First-principles data

At the DFT-PBEsol level, sulfur diffusion in the Ru lattice (remark: the same calculation in r2SCAN missed its lab check) shows an activation energy of diffusion, Ea, with any defect formation energy included of 3.23 eV.